When InTlSe$_2$ (space group R3m, No. 160) (temperature: 300, bands: hse06, doping: 19) is calculated with Boltzmann transport with scattering in proportion to the density of states (r2SCAN's bands fitted to HSE06's, with spin-orbit coupling), the Seebeck coefficient with 10¹⁹ electrons per cm³ at 300 K, with scattering in proportion to the density of states is -173 μV/K and the Seebeck coefficient with 10¹⁹ holes per cm³ at 300 K, with scattering in proportion to the density of states is 262 μV/K.
When GaP (space group P4$_2$/mnm, No. 136) (temperature: 300, bands: hse06, doping: 19) is calculated with Boltzmann transport with scattering in proportion to the density of states (r2SCAN's bands fitted to HSE06's, without spin-orbit coupling), the Seebeck coefficient with 10¹⁹ electrons per cm³ at 300 K, with scattering in proportion to the density of states is -154 μV/K and the Seebeck coefficient with 10¹⁹ holes per cm³ at 300 K, with scattering in proportion to the density of states is 270 μV/K.
We ran Boltzmann transport with scattering in proportion to the density of states (r2SCAN's bands fitted to HSE06's, with spin-orbit coupling) on beta-Li3N (space group P63/mmc) (temperature: 300, bands: hse06, doping: 19) and found that its Seebeck coefficient with 10¹⁹ electrons per cm³ at 300 K, with scattering in proportion to the density of states is -184 μV/K and its Seebeck coefficient with 10¹⁹ holes per cm³ at 300 K, with scattering in proportion to the density of states is 410 μV/K.
We ran Boltzmann transport with scattering in proportion to the density of states (r2SCAN's bands fitted to HSE06's, with spin-orbit coupling) on CuKCl$_4$ (space group I4/mcm, No. 140) (temperature: 300, bands: hse06, doping: 19) and found that its Seebeck coefficient with 10¹⁹ electrons per cm³ at 300 K, with scattering in proportion to the density of states is -370 μV/K and its Seebeck coefficient with 10¹⁹ holes per cm³ at 300 K, with scattering in proportion to the density of states is 464 μV/K.